Computed values

Q: What does r²SCAN+rVV10 give for a substitutional nickel impurity at the arsenic site (NiAs) in monoclinic arsenic triselenide [P2<sub>1</sub>/c, No. 14] (4e site, 3-fold Se coordination, ⟨d⟩ = 2.42 Å) (remark: this charge state isn't settled)?
A: The distance between Ni and its nearest neighbor Se in the +1 charge state is 2.33 angstrom and the off-centre displacement of the Ni atom at charge +1 is 0.49 angstrom.